Task: estimate the RPBE result for Sn-doped Σ5 (310)[001] symmetric tilt grain boundary in fcc Ir (with 1.07 solute atoms per square nanometre) (remark: the same calculation in r2SCAN missed its lab check).
Answer: impurity segregation energy at its preferred segregation site, relative to its preferred site in bulk iridium (negative if bound) -1.14 eV